Relaxed structures from a DFT study of these cases:
- an O vacancy with added S near the interface of amorphous HfO2 on amorphous InGaZnO4
- an O vacancy near the interface of amorphous HfO2 on amorphous InGaZnO4

They can include metastable forms and reference structures, such as a clean host or a free molecule. Learned potentials proposed many of the starting structures, and made any amorphous part.

A periodic cell (Ga20Hf40In20O159SZn20, charge +6), relaxed in r2SCAN:
260
Lattice="11 0 0 0 11 0 0 0 26.3517" pbc="T T T"
O 7.9 1.038 0.079
O 6.014 8.394 0.159
In 1.647 9.287 0.324
O 4.257 5.74 0.486
O 5.131 0.121 0.586
Ga 0.73 4.287 0.778
O 10.224 5.505 0.793
O 3.382 8.267 0.766
In 9.56 2.045 1.023
Zn 5.19 2.065 1.128
O 0.14 7.898 1.148
O 7.604 9.781 1.541
O 7.105 5.41 1.65
Zn 6.901 7.461 1.65
In 4.818 9.582 1.934
In 1.858 1.002 2.034
O 0.632 2.765 2.014
O 1.721 5.337 2.027
In 9.657 9.523 1.951
O 0.718 10.234 1.961
Zn 7.231 0.601 2.115
Ga 8.915 5.464 2.211
O 3.596 2.153 2.291
In 3.543 6.605 2.304
O 8.723 7.442 2.297
O 6.58 2.427 2.47
Ga 0.597 6.778 2.55
O 9.246 0.719 2.651
O 9.148 3.621 2.671
O 5.291 7.734 2.833
Zn 2.892 3.774 2.957
Zn 6.153 4.258 2.974
O 3.192 10.42 2.977
O 1.937 7.806 3.207
O 4.437 4.942 3.505
O 5.833 10.862 3.458
O 10.356 5.914 3.619
Ga 1.612 9.592 3.685
Zn 4.242 0.962 3.803
In 0.045 3.873 3.808
Zn 8.035 2.519 3.964
O 10.281 9.276 4.074
O 1.215 0.595 4.157
O 7.546 5.962 4.499
In 8.986 7.565 4.483
In 10.146 0.473 4.573
O 1.926 4 4.626
In 5.679 7.223 4.815
Ga 6.806 10.395 4.919
O 7.217 8.651 5.05
O 6.656 3.317 5.129
O 3.556 6.878 5.14
O 8.119 0.736 5.237
O 10.102 2.673 5.186
O 3.717 1.79 5.447
In 3.615 4.821 5.557
O 1.896 9.353 5.609
Ga 7.199 4.858 5.947
In 1.987 0.73 6.14
Zn 5.373 2.196 6.206
Zn 0.04 9.065 6.33
O 6 0.114 6.433
O 5.606 5.697 6.384
O 9.91 7.544 6.39
Ga 2.951 8.054 6.384
O 10.879 10.969 6.494
O 4.719 8.582 6.832
Ga 10.573 3.097 6.912
Ga 7.745 1.01 7.105
O 0.05 4.83 7.268
O 8.306 4.95 7.415
O 3.288 4.417 7.545
Ga 9.731 6.129 7.493
Ga 4.883 10.24 7.6
O 0.955 2.031 7.651
Zn 5.61 7.086 7.734
O 3.167 10.901 7.726
O 6.482 2.247 7.796
O 9.182 2.216 7.798
O 2.155 7.406 7.939
Zn 1.69 5.447 8.016
O 8.514 10.653 8.108
In 10.406 0.539 8.517
O 7.2 7.426 8.783
O 0.638 9.776 8.796
In 7.824 3.448 9.012
Zn 2.055 2.437 9.114
Ga 4.234 4.562 9.188
O 10.25 6.788 9.174
O 5.748 10.509 9.207
O 4.586 6.508 9.282
In 7.626 9.313 9.338
Ga 2.41 10.203 9.268
Zn 5.609 1.557 9.513
O 3.927 2.715 9.545
Ga 2.943 7.338 9.717
O 6.093 4.443 9.757
Ga 10.92 8.425 9.807
O 2.43 5.444 9.917
O 3.681 9.095 10.007
O 2.148 0.65 10.326
O 9.331 4.059 10.327
In 6.43 6.378 10.418
O 7.359 1.925 10.453
O 10.12 1.03 10.601
Ga 9.816 5.774 10.642
O 9.437 9.127 10.643
O 1.4 7.934 10.785
O 1.303 3.007 10.926
Ga 5.073 10.091 11.126
O 6.949 9.556 11.381
In 8.333 0.332 11.512
O 5.122 0.982 11.459
In 3.337 2.012 11.55
Ga 1.871 4.678 11.547
O 8.307 6.457 11.505
Zn 0.688 0.387 11.569
In 10.309 2.987 11.822
O 0.183 5.456 11.797
O 3.626 4.113 11.947
O 5.296 6.744 12.108
Zn 6.436 2.511 12.156
Ga 1.285 8.226 12.638
In 8.724 8.338 12.565
O 4.509 9.507 12.781
O 1.05 10.016 12.812
Ga 4.664 5.237 12.86
O 7.839 1.607 13.107
Zn 7.847 5.406 13.144
O 10.919 1.529 13.205
O 6.268 4.234 13.164
O 10.596 7.615 13.244
O 2.177 6.723 13.322
O 2.845 1.196 13.392
Zn 5.672 8.127 13.42
O 8.818 10.256 13.408
O 1.356 4.053 13.522
O 9.536 4.374 13.596
Zn 3.155 10.324 13.849
Hf 0.249 5.793 13.928
O 7.538 7.247 14.029
Zn 10.655 10.618 14.087
Hf 1.479 2.254 14.369
O 4.207 5.333 14.684
Hf 7.742 0.568 14.813
O 2.142 8.833 14.829
O 5.751 2.157 14.872
O 4.951 7.877 15.203
Hf 5.619 4.037 15.349
Hf 3.025 7.065 15.255
O 9.762 6.106 15.476
O 0.856 0.394 15.587
Hf 9.265 3.986 15.617
O 6.097 10.852 15.681
O 8.601 2.131 15.774
O 7.369 4.856 15.822
O 1.332 5.988 15.773
O 2.881 2.463 15.881
O 0.191 3.016 15.88
O 9.257 10.678 15.944
Hf 7.763 6.904 16.091
O 3.668 10.56 16.084
Hf 4.66 1.322 16.369
O 7.406 8.809 16.463
Hf 5.376 9.218 16.636
Hf 1.66 9.8 16.611
Hf 10.271 1.303 16.852
O 0.198 8.399 16.979
O 4.997 3.414 17.097
O 3.186 8.115 17.147
Hf 10.905 6.393 17.319
Hf 1.946 3.348 17.462
O 9.859 4.505 17.456
O 6.046 6.936 17.614
O 9.002 7.23 17.622
Hf 9.22 9.281 17.65
O 10.675 10.753 18.045
O 5.601 1.099 18.119
O 1.683 5.166 18.312
S 5.065 5.975 18.329
O 9.154 1.912 18.436
O 0.603 2.308 18.385
O 2.377 10.365 18.413
O 3.181 2.28 18.62
O 5.22 9.507 18.672
O 7.969 10.471 18.677
O 5.948 4.964 19.011
Hf 3.386 8.658 19.108
Hf 5.185 2.895 19.165
Hf 10.008 3.615 19.302
O 10.514 6.067 19.375
O 4.461 6.782 19.572
Hf 9.585 0.375 19.803
O 1.658 7.819 19.8
O 9.947 9.07 19.817
Hf 6.309 0.022 19.85
Hf 2.595 0.749 19.942
O 6.838 2.324 20.169
O 8.528 4.615 20.237
Hf 1.346 5.808 20.264
O 4.561 1.178 20.51
O 0.568 0.178 20.695
O 0.466 4.011 20.746
O 3.192 9.895 20.724
O 4.339 3.792 20.808
O 9.69 2.183 20.863
Hf 9.252 6.379 21.019
O 8.041 0.102 21.091
Hf 0.512 9.095 21.101
O 2.288 2.032 21.517
O 5.937 9.775 21.517
Hf 7.644 3.389 21.705
O 0.083 6.941 21.75
O 7.942 7.665 21.77
Hf 4.528 5.506 21.908
O 2.501 5.954 21.907
Hf 0.373 2.241 22.021
O 6.51 5.104 22.159
Hf 4.17 2.264 22.436
Hf 7.858 9.615 22.438
Hf 4.124 9.305 22.509
O 2.038 8.682 22.594
O 10.042 9.442 22.572
O 8.939 5.324 22.709
O 4.963 7.371 22.751
O 6.217 2.409 22.909
O 4.058 0.25 22.994
O 8.842 2.714 23.257
O 4.08 4.198 23.318
O 0.577 0.765 23.514
Hf 7.176 6.611 23.514
Hf 1.49 6.956 23.461
O 0.474 3.382 23.624
O 8.478 10.967 24.039
O 7.109 8.629 24.084
O 3.246 2.087 24.426
Hf 9.668 4.34 24.407
Hf 10.382 10.336 24.437
Hf 7.413 1.871 24.556
O 0.055 5.982 24.566
O 3.939 9.258 24.626
O 6.101 0.278 24.663
O 2.942 6.33 24.653
O 5.786 5.902 24.85
O 0.594 8.572 24.918
Hf 4.113 0.266 25.072
Hf 1.167 1.968 25.102
O 8.491 6.284 25.06
Hf 3.848 4.331 25.328
O 8.068 3.622 25.457
Hf 4.498 7.414 25.499
Hf 7.263 9.96 25.829
O 5.399 3.159 25.908
Hf 10.104 7.21 25.861
O 9.235 9.144 25.872
O 10.777 0.644 25.971
O 10.625 3.202 25.957
O 2.135 3.655 26.101
O 2.342 0.352 26.23
Zn 6.704 4.746 26.236

A periodic cell (Ga20Hf40In20O159SZn20, charge +5, net moment 1 μB), relaxed in r2SCAN:
260
Lattice="11 0 0 0 11 0 0 0 26.3517" pbc="T T T"
O 7.948 1.034 0.073
O 6.07 8.376 0.14
In 1.677 9.276 0.342
O 4.255 5.756 0.511
O 5.161 0.101 0.597
Ga 0.742 4.281 0.787
O 10.23 5.491 0.779
O 3.418 8.273 0.796
In 9.583 2.049 1.048
O 0.18 7.877 1.137
Zn 5.214 2.045 1.159
O 7.618 9.783 1.542
O 7.126 5.411 1.654
Zn 6.931 7.469 1.663
In 9.676 9.523 1.938
O 0.727 10.235 1.94
O 0.641 2.761 2.015
O 1.739 5.339 2.019
In 4.814 9.594 1.975
Zn 7.26 0.593 2.143
In 1.864 0.994 2.058
Ga 8.934 5.471 2.224
O 3.608 2.136 2.297
O 8.756 7.447 2.292
In 3.56 6.611 2.363
O 6.626 2.419 2.466
Ga 0.618 6.771 2.556
O 9.264 0.708 2.654
O 9.166 3.625 2.667
O 5.325 7.741 2.833
Zn 2.904 3.764 2.952
Zn 6.179 4.242 2.979
O 3.176 10.412 3.012
O 1.941 7.813 3.214
O 4.455 4.922 3.484
O 5.832 10.868 3.468
O 10.374 5.913 3.619
Ga 1.556 9.587 3.714
Zn 4.231 0.953 3.833
In 0.053 3.865 3.825
Zn 8.066 2.53 3.998
O 10.335 9.276 4.021
O 1.196 0.609 4.157
O 7.591 5.983 4.508
In 9.045 7.591 4.502
In 10.13 0.439 4.592
O 1.938 4.016 4.612
In 5.729 7.242 4.819
Ga 6.799 10.406 4.938
O 7.26 8.674 5.04
O 6.649 3.331 5.122
O 3.595 6.879 5.089
O 8.106 0.746 5.242
O 10.063 2.673 5.178
O 3.707 1.825 5.446
In 3.648 4.815 5.542
O 1.891 9.358 5.621
Ga 7.21 4.867 5.941
In 1.97 0.771 6.137
Zn 5.356 2.224 6.228
Ga 2.969 8.047 6.335
O 5.974 0.13 6.438
O 5.616 5.709 6.372
O 9.939 7.582 6.415
O 10.871 10.983 6.5
Zn 0.131 9.069 6.56
O 4.72 8.599 6.813
Ga 10.522 3.112 6.91
Ga 7.716 1.02 7.115
O 0.031 4.844 7.207
O 8.295 4.952 7.42
O 3.283 4.412 7.524
Ga 9.713 6.137 7.477
O 0.918 2.058 7.638
Ga 4.859 10.253 7.611
Zn 5.611 7.102 7.723
O 3.145 10.927 7.72
O 9.142 2.23 7.805
O 6.453 2.25 7.825
O 2.138 7.398 7.877
Zn 1.674 5.435 7.964
O 8.49 10.654 8.095
In 10.37 0.559 8.519
O 0.598 9.731 8.71
O 7.184 7.443 8.787
In 7.784 3.466 9.034
Zn 2.023 2.45 9.095
Ga 4.205 4.566 9.176
O 4.555 6.519 9.246
O 10.223 6.77 9.162
Ga 2.366 10.204 9.238
O 5.723 10.529 9.223
In 7.603 9.333 9.354
O 3.884 2.719 9.547
Zn 5.583 1.582 9.553
Ga 2.912 7.34 9.662
O 6.048 4.459 9.755
Ga 10.865 8.412 9.768
O 2.398 5.448 9.884
O 3.643 9.097 9.96
O 2.065 0.637 10.306
O 9.343 4.057 10.288
In 6.38 6.398 10.411
O 7.307 1.998 10.549
O 10.045 1.02 10.599
Ga 9.773 5.776 10.638
O 9.413 9.117 10.64
O 1.362 7.937 10.725
O 1.267 3.016 10.906
Ga 5.023 10.098 11.113
O 6.904 9.551 11.412
O 5.059 0.985 11.468
In 3.27 2.013 11.541
Ga 1.831 4.691 11.516
O 8.258 6.441 11.498
Zn 0.614 0.366 11.558
In 8.254 0.358 11.561
In 10.282 2.979 11.793
O 0.157 5.493 11.788
O 3.574 4.12 11.944
O 5.231 6.73 12.102
Zn 6.34 2.522 12.258
In 8.667 8.335 12.542
Ga 1.191 8.181 12.555
O 4.411 9.501 12.746
O 1.045 9.978 12.785
Ga 4.612 5.225 12.879
Zn 7.763 5.398 13.125
O 7.657 1.513 13.221
O 10.887 1.494 13.163
O 10.532 7.61 13.243
O 6.189 4.249 13.252
O 2.108 6.773 13.338
O 2.774 1.203 13.384
Zn 5.597 8.138 13.379
O 8.833 10.234 13.423
O 1.311 4.069 13.494
O 9.449 4.37 13.567
Zn 2.98 10.3 13.72
Hf 0.186 5.777 13.926
O 7.475 7.256 14.008
Zn 10.675 10.577 14.098
Hf 1.406 2.277 14.36
O 4.093 5.396 14.688
Hf 7.757 0.455 14.883
O 2.091 8.918 14.909
O 5.523 2.353 15.03
O 4.903 7.919 15.178
Hf 2.947 7.14 15.256
Hf 5.449 4.193 15.535
O 9.691 6.091 15.458
O 0.858 0.41 15.583
Hf 9.145 3.947 15.583
O 10.963 2.994 15.674
O 6.016 10.94 15.674
O 8.503 2.067 15.846
O 1.274 6.009 15.759
O 2.763 2.46 15.905
O 7.282 4.884 15.86
Hf 7.726 6.926 16.042
O 9.329 10.632 15.954
O 3.638 10.593 16.223
O 7.378 8.855 16.426
Hf 4.564 1.356 16.456
Hf 5.329 9.267 16.592
Hf 1.621 9.848 16.712
Hf 10.297 1.341 16.813
O 0.194 8.37 17.02
O 3.197 8.114 17.16
O 4.602 3.632 17.267
Hf 10.855 6.354 17.291
O 9.791 4.492 17.43
O 5.941 6.749 17.481
Hf 2.247 3.408 17.579
O 8.954 7.239 17.608
Hf 9.263 9.277 17.629
O 10.782 10.761 18.011
O 5.683 1.219 18.121
O 0.655 2.467 18.194
O 1.769 5.239 18.309
O 9.233 1.878 18.457
O 2.415 10.282 18.522
O 5.289 9.508 18.644
O 3.236 2.114 18.702
O 8.039 10.483 18.666
O 6.13 4.892 19.032
S 6.093 6.389 18.994
Hf 3.491 8.562 19.104
Hf 5.223 2.932 19.241
Hf 10.095 3.582 19.255
O 10.553 6.064 19.358
O 4.662 6.74 19.639
Hf 9.683 0.346 19.797
O 1.752 7.805 19.839
O 10.011 9.08 19.803
Hf 6.398 0.052 19.851
Hf 2.717 0.623 20.053
O 6.905 2.34 20.196
O 8.621 4.587 20.242
Hf 1.383 5.806 20.251
O 4.677 1.169 20.572
O 0.671 0.134 20.71
O 0.568 3.981 20.706
O 3.374 9.804 20.743
O 9.812 2.151 20.842
O 4.356 3.798 20.851
Hf 9.291 6.356 21.017
O 8.123 0.103 21.08
Hf 0.561 9.06 21.108
O 6.029 9.776 21.514
O 2.371 1.992 21.552
Hf 7.711 3.413 21.721
O 0.117 6.93 21.746
O 8.003 7.654 21.781
O 2.535 5.953 21.908
Hf 0.454 2.243 22.027
Hf 4.536 5.49 21.992
O 6.545 5.115 22.135
Hf 7.928 9.608 22.43
Hf 4.235 2.239 22.489
Hf 4.226 9.275 22.534
O 2.096 8.681 22.597
O 10.102 9.43 22.571
O 8.971 5.295 22.703
O 5.047 7.355 22.771
O 6.281 2.419 22.929
O 4.118 0.223 23.011
O 8.921 2.696 23.241
O 4.119 4.165 23.374
O 0.623 0.76 23.519
Hf 7.2 6.616 23.521
Hf 1.53 6.964 23.471
O 0.533 3.387 23.628
O 8.531 10.96 24.027
O 7.158 8.638 24.072
O 3.287 2.052 24.448
Hf 9.715 4.333 24.409
Hf 10.433 10.33 24.443
Hf 7.492 1.84 24.541
O 0.092 5.98 24.564
O 2.992 6.331 24.634
O 3.982 9.235 24.648
O 6.142 0.282 24.676
O 5.819 5.893 24.867
O 0.633 8.565 24.918
O 8.526 6.283 25.047
Hf 4.146 0.238 25.098
Hf 1.205 1.952 25.118
O 8.088 3.618 25.416
Hf 3.872 4.335 25.382
Hf 4.532 7.404 25.549
Hf 7.296 9.956 25.837
Hf 10.134 7.203 25.863
O 9.271 9.142 25.875
O 10.811 0.634 25.967
O 5.404 3.182 25.973
O 10.647 3.186 25.953
O 2.154 3.643 26.115
O 2.372 0.338 26.236
Zn 6.745 4.726 26.248

A periodic cell (Ga20Hf40In20O159SZn20, charge +6), relaxed in HSE06:
260
Lattice="11 0 0 0 11 0 0 0 26.3517" pbc="T T T"
O 7.966 1.044 0.07
O 6.06 8.408 0.15
In 1.653 9.294 0.35
O 4.228 5.799 0.507
O 5.147 0.134 0.622
Ga 0.73 4.268 0.788
O 10.251 5.509 0.793
O 3.4 8.308 0.784
In 9.606 2.015 1.044
Zn 5.183 2.063 1.181
O 0.132 7.91 1.152
O 7.668 9.783 1.516
O 7.133 5.402 1.628
Zn 6.915 7.449 1.647
O 0.641 2.753 2.026
O 1.73 5.34 2.011
In 9.679 9.505 1.984
In 4.821 9.596 1.952
O 0.726 10.23 1.98
Zn 7.251 0.595 2.108
In 1.866 0.992 2.065
Ga 8.934 5.452 2.204
O 3.583 2.142 2.333
In 3.535 6.634 2.331
O 8.729 7.429 2.317
O 6.59 2.42 2.507
Ga 0.59 6.76 2.531
O 9.261 0.713 2.666
O 9.163 3.614 2.667
O 5.3 7.744 2.82
Zn 2.893 3.787 2.951
Zn 6.162 4.271 2.955
O 3.196 10.411 2.996
O 1.919 7.801 3.191
O 4.44 4.957 3.494
O 5.849 10.848 3.461
O 10.363 5.896 3.608
Ga 1.619 9.588 3.69
Zn 4.246 0.946 3.831
In 0.042 3.864 3.82
Zn 8.029 2.525 3.989
O 10.254 9.266 4.086
O 1.2 0.584 4.169
O 7.532 5.948 4.498
In 8.967 7.546 4.481
In 10.133 0.465 4.585
O 1.924 4.035 4.609
In 5.689 7.224 4.795
Ga 6.799 10.389 4.938
O 7.207 8.643 5.044
O 3.572 6.917 5.106
O 10.094 2.664 5.181
O 6.647 3.306 5.173
O 8.108 0.722 5.253
O 3.705 1.745 5.476
In 3.599 4.874 5.53
O 1.873 9.344 5.595
Ga 7.17 4.862 5.958
In 1.961 0.721 6.146
Zn 5.351 2.197 6.241
Zn 0.011 9.05 6.29
O 5.985 0.104 6.448
O 5.591 5.733 6.363
O 9.891 7.514 6.368
Ga 2.949 8.07 6.367
O 10.852 10.954 6.494
O 4.691 8.609 6.843
Ga 10.537 3.076 6.917
Ga 7.716 1.001 7.115
O 0.024 4.808 7.237
O 8.276 4.942 7.419
O 3.282 4.426 7.496
Ga 9.709 6.101 7.471
O 0.917 2.011 7.64
Ga 4.85 10.258 7.622
Zn 5.582 7.11 7.73
O 3.127 10.897 7.727
O 6.464 2.22 7.84
O 9.149 2.207 7.804
O 2.127 7.393 7.887
Zn 1.667 5.432 7.976
O 8.474 10.645 8.115
In 10.358 0.522 8.513
O 7.128 7.475 8.82
O 0.595 9.78 8.794
In 7.794 3.435 9.04
Zn 2.025 2.411 9.101
O 10.195 6.766 9.147
Ga 4.199 4.567 9.15
O 5.705 10.53 9.233
O 4.539 6.503 9.255
Ga 2.362 10.206 9.266
In 7.593 9.34 9.373
O 3.881 2.736 9.541
Zn 5.589 1.598 9.572
O 6.059 4.464 9.688
Ga 2.904 7.338 9.663
Ga 10.862 8.404 9.747
O 2.392 5.441 9.874
O 3.628 9.092 9.977
O 2.1 0.653 10.322
O 9.324 4.056 10.3
In 6.366 6.37 10.404
O 10.038 1.008 10.587
O 7.312 2 10.571
Ga 9.754 5.779 10.633
O 9.398 9.08 10.617
O 1.344 7.905 10.711
O 1.258 3.019 10.889
Ga 5.035 10.129 11.116
O 6.93 9.622 11.399
O 5.046 1.012 11.47
In 3.269 2.039 11.545
Ga 1.822 4.69 11.499
O 8.239 6.445 11.48
Zn 0.626 0.394 11.551
In 8.278 0.384 11.584
In 10.302 3.011 11.797
O 0.141 5.474 11.77
O 3.559 4.131 11.942
O 5.237 6.718 12.09
Zn 6.334 2.502 12.303
Ga 1.173 8.176 12.534
In 8.672 8.338 12.528
O 4.435 9.52 12.735
O 1.042 9.97 12.753
Ga 4.606 5.224 12.879
O 10.88 1.512 13.135
Zn 7.756 5.41 13.129
O 7.65 1.485 13.241
O 6.181 4.258 13.231
O 10.519 7.594 13.207
O 2.089 6.783 13.332
O 2.755 1.21 13.361
Zn 5.579 8.125 13.373
O 8.854 10.228 13.404
O 1.293 4.064 13.472
O 9.44 4.37 13.552
Zn 2.982 10.305 13.7
Hf 0.185 5.774 13.915
O 7.477 7.278 13.984
Zn 10.696 10.57 14.088
Hf 1.399 2.276 14.361
O 4.094 5.418 14.68
Hf 7.776 0.427 14.897
O 2.085 8.937 14.899
O 5.482 2.392 15.021
Hf 2.932 7.162 15.249
O 4.887 7.937 15.17
O 9.691 6.085 15.443
Hf 5.435 4.219 15.548
O 0.859 0.42 15.566
O 10.947 2.995 15.647
Hf 9.136 3.945 15.573
O 1.267 6.019 15.744
O 6.016 10.972 15.676
O 8.508 2.056 15.837
O 7.281 4.901 15.808
O 2.749 2.473 15.906
O 9.353 10.624 15.946
Hf 7.728 6.941 16.026
O 3.639 10.613 16.217
O 7.375 8.87 16.394
Hf 4.563 1.376 16.452
Hf 5.325 9.292 16.575
Hf 1.627 9.857 16.714
Hf 10.305 1.35 16.807
O 0.2 8.374 17.015
O 3.188 8.136 17.146
O 4.587 3.632 17.27
Hf 10.848 6.354 17.276
O 9.78 4.494 17.417
O 5.965 6.725 17.457
Hf 2.256 3.421 17.584
O 8.957 7.254 17.581
Hf 9.279 9.283 17.623
O 10.798 10.768 17.996
O 5.674 1.235 18.124
O 0.65 2.487 18.165
O 1.756 5.248 18.299
O 9.242 1.877 18.447
O 2.427 10.288 18.521
O 5.29 9.517 18.62
O 3.227 2.135 18.723
O 8.05 10.49 18.653
O 6.115 4.891 19.023
S 6.089 6.383 18.969
Hf 3.5 8.57 19.091
Hf 10.098 3.577 19.243
Hf 5.217 2.935 19.253
O 10.546 6.066 19.349
O 4.676 6.751 19.579
Hf 6.411 0.064 19.839
Hf 9.695 0.343 19.785
O 1.762 7.808 19.832
O 10.02 9.099 19.794
Hf 2.729 0.623 20.056
O 6.902 2.339 20.2
O 8.629 4.58 20.249
Hf 1.377 5.814 20.241
O 4.682 1.172 20.574
O 0.689 0.13 20.705
O 0.571 3.985 20.696
O 3.389 9.8 20.735
O 9.847 2.14 20.817
O 4.378 3.797 20.881
Hf 9.294 6.349 21.011
O 8.135 0.1 21.066
Hf 0.575 9.06 21.093
O 6.045 9.782 21.502
O 2.382 1.986 21.56
Hf 7.694 3.427 21.718
O 0.124 6.931 21.731
O 8.012 7.649 21.776
O 2.536 5.949 21.897
Hf 0.465 2.244 22.018
Hf 4.529 5.479 22.033
O 6.542 5.122 22.148
Hf 7.938 9.604 22.409
Hf 4.242 2.231 22.497
Hf 4.245 9.282 22.521
O 2.096 8.683 22.589
O 10.113 9.426 22.564
O 8.965 5.303 22.704
O 5.049 7.361 22.754
O 6.291 2.416 22.942
O 4.143 0.223 23.02
O 8.932 2.699 23.206
O 4.116 4.147 23.4
O 0.621 0.766 23.517
Hf 7.207 6.622 23.517
Hf 1.536 6.967 23.452
O 0.529 3.377 23.634
O 8.539 10.955 24.016
O 7.162 8.643 24.058
Hf 9.721 4.326 24.385
Hf 10.446 10.32 24.425
Hf 7.524 1.82 24.514
O 3.278 2.028 24.459
O 0.099 5.982 24.55
O 3.004 6.342 24.616
O 3.992 9.241 24.634
O 6.152 0.288 24.704
O 5.818 5.926 24.868
O 0.65 8.566 24.928
O 8.537 6.283 25.047
Hf 4.153 0.235 25.106
Hf 1.206 1.948 25.113
O 8.077 3.613 25.364
Hf 3.844 4.365 25.397
Hf 4.528 7.428 25.54
Hf 10.142 7.205 25.843
O 9.279 9.126 25.824
Hf 7.329 9.948 25.819
O 10.823 0.62 25.965
O 5.353 3.242 26.039
O 10.632 3.181 25.963
O 2.139 3.64 26.118
Zn 6.749 4.72 26.211
O 2.371 0.328 26.259
